rev-vdW-DF2 gives the MoSi2(10-11) surface reaction CH3Br* → CH3* + Br* (hexagonal crystal structure, Si-terminated slab) a r(C···Br) of the scissile bond in the transition structure of 2.37 angstrom, a rigid-slab imaginary frequency at the first-order saddle point, given as a positive number of 402 cm^-1, a net charge on the adsorbate at the saddle point (Bader partitioning) of -0.19 e and a zero-point energy correction to the forward activation energy of -0.05 eV.